Compound	Symmetry	Case	Method	Remark	Surface energy [J/m2]
C₈O₄Se₂(100) surface	Pnnm, orthorhombic	-	r²SCAN+rVV10	-	0.16
Y₂Co₃Al₉(001) surface	Cmcm, orthorhombic	no spin	r2SCAN	-	1.75
C₂HN₇O₆(120) surface	P2₁/c, monoclinic	-	r²SCAN+rVV10	-	0.22
Sr₂Bi₃(210) surface	Pnna, orthorhombic	-	r2SCAN	-	0.44
ZrTi₂O(021) surface	Cmmm, orthorhombic	-	r2SCAN	-	1.99
Zn2Si2SbP3	C2	(001) surface	r2SCAN	may be polar	0.94
C5H7ON3S·3H2O	P-1	(100) surface	r²SCAN+rVV10	-	0.19
Ca₅Sn₂As₆(100) surface	Pbam, orthorhombic	-	r²SCAN+rVV10	-	0.65
MgHf₂Ni₉(0001) surface	R3̄m, rhombohedral	-	r2SCAN	-	2.06
LaScSe₃(001) surface	Pnma, orthorhombic	-	r2SCAN	-	0.46
YCu6Al6	Immm	(100) surface	r2SCAN	-	1.67
Ti₂Be₂Ga(301) surface	P4/mbm, tetragonal	-	r2SCAN	-	2.38
As2Te2S	C2/m	(40-1) surface	r²SCAN+rVV10	-	0.29
Zr₆ON(202̄5) surface	R3̄, rhombohedral	-	r2SCAN	-	2.04
DyBiTe₃(0001) surface	R3m, rhombohedral	-	r²SCAN+rVV10	-	0.18
MnRh₄Ge₂(0001) surface	R3̄m, rhombohedral	-	r2SCAN	-	1.54
C49 zirconium disilicide(021) surface	-	-	PBEsol	-	1.65
WMo₇(022̄1) surface	R3̄m, rhombohedral	-	r2SCAN	-	3.23
Hf7Sn8SiO32	Fmmm	(211) surface	r2SCAN	-	1.58
hercynite (iron aluminate)	-	(100) surface	r2SCAN	-	1.42
Ti₂ReIn(001) surface	P4/mmm, tetragonal	-	r2SCAN	-	1.43
HfNi₄Au(111) surface	F4̄3m, cubic	no spin	r2SCAN	-	2.26
Zr₈N₅(110) surface	C2/m, monoclinic	-	r2SCAN	-	2.06
Tl9SmTe6	I4/m	(121) surface	r²SCAN+rVV10	perhaps lowered by a distortion	0.37
TiFe₇(110) surface	Im3̄m, cubic	-	r2SCAN	-	2.42
La₂Ni₂In(211) surface	P4/mbm, tetragonal	no spin	r2SCAN	-	0.94
ZrMoO₄(010) surface	P2/c, monoclinic	-	r2SCAN	-	1.31
cesium triiodide(001) surface	Pnma, orthorhombic	-	r²SCAN+rVV10	-	0.18
Ca₂BeP₂(130) surface	Cmc2₁, orthorhombic	-	r2SCAN	-	0.84
Cs₃BiSe₃(110) surface	P2₁3, cubic	-	r2SCAN	-	0.18
SrCaSn(100) surface	Pnma, orthorhombic	-	r²SCAN+rVV10	-	0.74
BiTeSe4	P2/m	(011) surface	r²SCAN+rVV10	-	0.26